Calculated properties

1. VSiC2 in P3m1: DFT-PBEsol ΔEf 0.06 eV/atom
2. TiPtSe2STe, sheet: WC (remark: doubtful: it includes the strain energy of another functional's geometry) ΔEf -0.66 eV/atom
3. tetragonal K4NaCl5 in I4/m, tetragonal: MACE-MPA-0 (machine-learned potential) ΔEf -2.01 eV/atom
4. hexagonal tungsten(IV) sulfide (WS2) in P6_3/mmc, hexagonal, ultrathin sheet, 1 layer: PET-OMat-S (machine-learned potential) (remark: doubtful: it includes the strain energy of another functional's geometry) ΔEf -0.83 eV/atom
5. orthorhombic ZrWS2 in Pmm2, orthorhombic: DFT-PBE ΔEf -0.73 eV/atom
6. rock-salt LiBr in Fm-3m: DFT-PBEsol ΔEf -1.68 eV/atom; vs measured: formation enthalpy = -83.9 kcal/mol (NaCl type, 298 K)
7. tetragonal Sr2ZrTiO6 in I4/m, tetragonal: DFT-PBE ΔEf -3.20 eV/atom
8. orthorhombic NbMoS4 in Pmmn, orthorhombic: PBE+D3(BJ) ΔEf -1.08 eV/atom